With LAK, we obtain for tetragonal HfO2Ti5Zr2 (#139) (remark: doubtful: it includes the strain energy of another functional's geometry) an energy of mixing from Hf3ZrO and Ti3ZrO in the Pm-3m structure of 12.93 meV/atom.